Calculated properties

Crystal & Symmetry & Functional & Net moment [μB/atom] \\
\hline
Ta$_{3}$B$_{2}$C$_{2}$ & P$\bar{6}$m2 & r2SCAN & 0.0 \\